Simulation summary

Task: estimate the r2SCAN with spin–orbit coupling result for RbPbSbBr6 (P312, no. 149).
Answer: valence spin splitting 12 meV, valence spin splitting coefficient α 0.09 eV Å, conduction spin splitting 0.00 meV and conduction spin splitting coefficient α 0.07 eV Å